Calculations on tetragonal Bi2NiRuZr2 (space group No. 122) with r²SCAN yield a polycrystalline shear modulus in the Voigt-Reuss-Hill approximation of 60.55 GPa, a modulus of elasticity (Hill average) of 156.7 GPa, an elastic stiffness coefficient c11 of 221.2 GPa, an elastic stiffness coefficient c12 of 79.55 GPa and an elastic stiffness coefficient c13 of 79.67 GPa.
With PET-OMat-S (machine-learned potential), we obtain for tetragonal Zn5IrZr (space group No. 123) a polycrystalline shear modulus in the Voigt-Reuss-Hill approximation of 39.69 GPa, a modulus of elasticity (Hill average) of 105.6 GPa, an elastic stiffness coefficient c11 of 186.7 GPa, an elastic stiffness coefficient c12 of 25.19 GPa, an elastic stiffness coefficient c13 of 90.91 GPa and an elastic stiffness coefficient c33 of 147.8 GPa.
Calculations on trigonal Ga2Ni2ScSr (space group No. 164) with SevenNet-l3i5 (machine-learned potential) yield a polycrystalline shear modulus in the Voigt-Reuss-Hill approximation of 18.77 GPa, a modulus of elasticity (Hill average) of 51.40 GPa, an elastic stiffness coefficient c11 of 107.2 GPa, an elastic stiffness coefficient c12 of 66.08 GPa, an elastic stiffness coefficient c13 of 44.69 GPa and an elastic stiffness coefficient c33 of 79.55 GPa.
Calculations on monoclinic CdK2Cl4 (space group No. 12) with r²SCAN yield a polycrystalline shear modulus in the Voigt-Reuss-Hill approximation of 11.11 GPa, a modulus of elasticity (Hill average) of 28.27 GPa, a Hill-averaged Poisson ratio of 0.273, an aggregate compressional wave velocity VP of 3.494 km s⁻¹ and a polycrystalline shear wave velocity of 1.953 km s⁻¹.
Calculations on Re2GaC (space group P63/mmc) with PET-OMAD-S (machine-learned potential) yield a polycrystalline shear modulus in the Voigt-Reuss-Hill approximation of 71.38 GPa, a modulus of elasticity (Hill average) of 196.7 GPa, an elastic stiffness coefficient c11 of 373.7 GPa, an elastic stiffness coefficient c12 of 208.3 GPa, an elastic stiffness coefficient c13 of 205.2 GPa and an elastic stiffness coefficient c33 of 441.4 GPa.
Calculations on hexagonal La2RbCsO4 (space group No. 187) with MACE-MPA-0 (machine-learned potential) yield a polycrystalline shear modulus in the Voigt-Reuss-Hill approximation of 30.43 GPa, a modulus of elasticity (Hill average) of 78.45 GPa, an elastic stiffness coefficient c11 of 143.0 GPa, an elastic stiffness coefficient c12 of 52.43 GPa, an elastic stiffness coefficient c13 of 24.24 GPa and an elastic stiffness coefficient c33 of 92.32 GPa.
Calculations on KVSe2 (space group P63/mmc) (on the lattice of KNbSe2) with MACE-MPA-0 (machine-learned potential) yield a polycrystalline shear modulus in the Voigt-Reuss-Hill approximation of 26.01 GPa, a modulus of elasticity (Hill average) of 65.37 GPa, an elastic stiffness coefficient c11 of 78.83 GPa, an elastic stiffness coefficient c12 of 29.76 GPa, an elastic stiffness coefficient c13 of 21.66 GPa and an elastic stiffness coefficient c33 of 99.49 GPa.
Calculations on cubic AlAuPdHf (space group No. 216) with MACE-MPA-0 (machine-learned potential) yield a polycrystalline shear modulus in the Voigt-Reuss-Hill approximation of 20.22 GPa, a modulus of elasticity (Hill average) of 57.95 GPa, an elastic stiffness coefficient c11 of 155.9 GPa, an elastic stiffness coefficient c12 of 139.3 GPa, an elastic stiffness coefficient c44 of 36.15 GPa and a Hill-averaged Poisson ratio of 0.433.
With PBEsol, we obtain for orthorhombic InGa3AsBi3 (space group No. 38) (same cell size and shape as InGa3AsSb3) a polycrystalline shear modulus in the Voigt-Reuss-Hill approximation of 18.09 GPa, a modulus of elasticity (Hill average) of 49.54 GPa, a Hill-averaged Poisson ratio of 0.369, an aggregate compressional wave velocity VP of 3.416 km s⁻¹, a polycrystalline shear wave velocity of 1.556 km s⁻¹ and a Debye characteristic temperature from elastic data of 171.0 K.
Calculations on K2AcBiTe4 (space group P2/m) with PET-MAD-S 1.6 (machine-learned potential) yield a polycrystalline shear modulus in the Voigt-Reuss-Hill approximation of 14.19 GPa, a modulus of elasticity (Hill average) of 35.70 GPa, a Hill-averaged Poisson ratio of 0.258, an aggregate compressional wave velocity VP of 2.832 km s⁻¹, a polycrystalline shear wave velocity of 1.618 km s⁻¹ and a Debye characteristic temperature from elastic data of 157.5 K.
With r²SCAN, we obtain for rhombohedral Tl2PbSe2O8 (space group No. 166) a polycrystalline shear modulus in the Voigt-Reuss-Hill approximation of 11.35 GPa, a modulus of elasticity (Hill average) of 30.91 GPa, an elastic stiffness coefficient c11 of 55.08 GPa, an elastic stiffness coefficient c12 of 38.76 GPa and an elastic stiffness coefficient c13 of 24.42 GPa.
With MACE-MPA-0 (machine-learned potential), we obtain for cubic GaMnPd2 (space group No. 225) a polycrystalline shear modulus in the Voigt-Reuss-Hill approximation of 22.87 GPa, a modulus of elasticity (Hill average) of 65.34 GPa, an elastic stiffness coefficient c11 of 153.2 GPa, an elastic stiffness coefficient c12 of 152.0 GPa, an elastic stiffness coefficient c44 of 73.54 GPa and a Hill-averaged Poisson ratio of 0.428.
Calculations on rhombohedral Cu4GeTe5 (space group No. 166) with PET-OMat-S (machine-learned potential) yield a polycrystalline shear modulus in the Voigt-Reuss-Hill approximation of 23.75 GPa, a modulus of elasticity (Hill average) of 63.66 GPa, an elastic stiffness coefficient c11 of 95.62 GPa, an elastic stiffness coefficient c12 of 49.80 GPa, an elastic stiffness coefficient c13 of 53.40 GPa and an elastic stiffness coefficient c33 of 93.82 GPa.
With optPBE-vdW, we obtain for trigonal cobalt metaphosphate (CoP2O6) (space group No. 162) (same cell size and shape as CoAs2O6) a polycrystalline shear modulus in the Voigt-Reuss-Hill approximation of 57.02 GPa, a modulus of elasticity (Hill average) of 139.4 GPa, an elastic stiffness coefficient c11 of 234.7 GPa, an elastic stiffness coefficient c12 of 76.10 GPa, an elastic stiffness coefficient c13 of 7.28 GPa and an elastic stiffness coefficient c33 of 145.6 GPa.
With MACE-MPA-0 (machine-learned potential), we obtain for monoclinic Co2VTa (space group No. 11) a polycrystalline shear modulus in the Voigt-Reuss-Hill approximation of 45.34 GPa, a modulus of elasticity (Hill average) of 126.5 GPa, a Hill-averaged Poisson ratio of 0.395, an aggregate compressional wave velocity VP of 4.857 km s⁻¹, a polycrystalline shear wave velocity of 2.020 km s⁻¹ and a Debye characteristic temperature from elastic data of 288.9 K.
With MACE-MPA-0 (machine-learned potential), we obtain for hexagonal InVO3 (space group No. 194) a polycrystalline shear modulus in the Voigt-Reuss-Hill approximation of 27.40 GPa, a modulus of elasticity (Hill average) of 77.68 GPa, an elastic stiffness coefficient c11 of 228.2 GPa, an elastic stiffness coefficient c12 of 212.9 GPa, an elastic stiffness coefficient c13 of 96.07 GPa and an elastic stiffness coefficient c33 of 195.3 GPa.